Simulation summary

Crystal & Symmetry & Method & Result \\
\hline
Mg$_4$InSn$_3$ & Pmmm, #47 & r2SCAN & average Bader volume per Mg atom 8.0 Å³; average Bader volume per In atom 35.9 Å³; average Bader volume per Sn atom 39.4 Å³ \\
TaPt & Pmma & r2SCAN & Pt–Pt nearest-neighbor distance 2.78 Å; Ta–Ta nearest-neighbor distance 2.78 Å \\
SnBi & P4/nmm, #129 & r2SCAN+rVV10 & product of resistivity and electron mean free path along the least favourable axis 31.4 ×10⁻¹⁶ Ω m² \\
MgIn$_6$Sn$_5$ & Cmmm, #65 & r2SCAN & R at λ = 450 nm 88 %; R at λ = 550 nm 88 %; R at λ = 633 nm 88 %; R at λ = 650 nm 87 % \\
Pb$_2$Cd$_3$(SeO$_3$)$_4$I$_2$ & P2/c, #13 & r2SCAN shifted to the HSE06 gap + spin-orbit coupling & 589 nm refractive index for polarization 52° off the c-axis 2.05; principal refractive index at 589 nm (23° from a) 2.17; b-axis refractive index at 589 nm 2.20 \\
VCrB & Pnma, #62 & r2SCAN & average Bader volume per V atom 9.2 Å³; average Bader volume per Cr atom 10.0 Å³; average Bader volume per B atom 10.4 Å³ \\
Sr$_4$Mn$_3$O$_{10}$ & I4/mmm, #139 & r2SCAN+U & E$_f$ -2.61 eV per atom \\
Li2CuAl2 & R-3m & r2SCAN & real permittivity ε′ at 633 nm 15; ε″(633 nm) 20 \\
TlHgAuTe$_2$ & P2/c, #13 & r2SCAN+rVV10 & product of resistivity and electron mean free path along the least favourable axis 786 ×10⁻¹⁶ Ω m² \\
C$_{15}$H$_{13}$ClN$_2$O & P2$_1$, #4 & r2SCAN+rVV10 & electron effective mass 10.00 m₀ \\
ZrPdAl$_2$ & Pnma, #62 & r2SCAN & plasma energy 1.54 eV; root-mean-square Fermi velocity 3.19 ×10⁵ m/s; figure of merit ρ$_{0λ}$ 70.2 ×10⁻¹⁶ Ω m²; minimum plasma frequency 1.25 eV; largest principal value of ω$_p$ 1.79 eV; ρλ product along the best axis 53.4 ×10⁻¹⁶ Ω m² \\
Li$_2$CoSnO$_4$ & C2, #5 & HSE06 & max abs(m) in Co atomic spheres 2.60 Bohr magnetons \\
MnRh6Pt & P4/mmm & r2SCAN & stiffness matrix element C$_{11}$ 452 GPa; stiffness matrix element C$_{12}$ 115 GPa; stiffness matrix element C$_{13}$ 185 GPa; stiffness matrix element C$_{33}$ 360 GPa; stiffness matrix element C$_{44}$ 166 GPa; stiffness matrix element C$_{66}$ 89.6 GPa \\
NiGa(BO$_3$)$_2$ & P$\bar{1}$, #2 & HSE06 & max abs(m) in Ni atomic spheres 0.94 Bohr magnetons \\
CsCd$_2$ScBr$_8$ & C2/m, #12 & HSE06 & calculated direct band gap 3.74 eV; calculated band gap with SOC 3.41 eV \\
Zn$_2$Sn$_3$O$_8$ & P6$_3$mc, #186 & r2SCAN & O 2p orbital occupancy per atom 5.1; occupied O 2p band center relative to the valence band maximum -2.45 eV \\
Ca$_2$YPd$_3$ & Cmmm, #65 & r2SCAN & average QTAIM charge of Ca 1.33 e; average QTAIM charge of Y 1.66 e; average QTAIM charge of Pd -1.44 e \\
LaMoF$_6$ & C2/m, #12 & HSE06 & calculated E$_{gap}$ 4.28 eV \\
Sr2La6Cu3TiO16 & Cmmm & r2SCAN+U & maximum spin moment within an atomic sphere 0.65 Bohr magnetons \\
Y$_3$Pd$_2$Si$_3$ & Cmcm, #63 & r2SCAN & DOS at E$_F$ 0.30 per eV per atom \\
GeV(BO$_3$)$_2$ & R$\bar{3}$, #148 & r2SCAN+U & average QTAIM charge of Ge 2.61 e; average QTAIM charge of V 1.59 e; average QTAIM charge of B 2.43 e; average QTAIM charge of O -1.51 e \\
HfSnS$_4$ & C2/m, #12 & r2SCAN+rVV10 shifted to the HSE06 gap & calculated E$_{onset}$ − E$_g$ 0.96 eV; direct-transition absorption onset at α = 10 × 10⁴ cm⁻¹ 2.55 eV; direct-transition absorption coefficient α(589 nm) 4.0 per μm; ideal PCE at 0.5 μm absorber thickness (direct transitions only) 10.8 % \\
Rb$_2$AuBrF$_8$ & Immm, #71 & r2SCAN & Br quadrupolar coupling magnitude 1185 MHz; highest Br NQR frequency 592 MHz \\
HoNiSb$_2$ & P4/nmm, #129 & r2SCAN & R at λ = 450 nm 54 %; R at λ = 550 nm 40 %; R at λ = 633 nm 49 %; R at λ = 650 nm 52 % \\